formula & symmetry & case & functional & remark & base-10 logarithm of the number of vacancies per host atom needed to bind half of the oxygen atoms at 100 °C & base-10 logarithm of the number of vacancies per host atom needed to bind half of the oxygen atoms at 400 °C & base-10 logarithm of the number of vacancies per host atom needed to bind half of the oxygen atoms at 800 °C \\
\hline
TiB2 & P6/mmm, hexagonal & one O atom captured by the B monovacancy & r2SCAN+rVV10 on rescaled r2SCAN geometries & not checked against measurements & -44.8 & -25.1 & -16.1 \\